Simulation summary

r²SCAN run on zirconium-doped In2O3 (Ia-3) containing 4.8×10²⁰ cm⁻³ of substitutional Zr_In (1.56% of that sublattice), periodically repeated neutral dopants, site with 6 O neighbors and point symmetry 2, r2SCAN lattice constants of the pristine host, no SOC (remark: not checked against measurements; another form is close in energy, and other methods may prefer it) finished: average energy above the valence band maximum of the Zr d level in the conduction band = 5.11 eV, bottom of the Zr d level in the conduction band, measured from the valence band maximum = 4.69 eV, highest energy of the Zr d manifold in the CB relative to the VB edge = 5.54 eV, filling fraction of the Zr d band within the conduction band = 0.0 %, projection of the conduction-band Zr d level onto the Zr atom = 40 %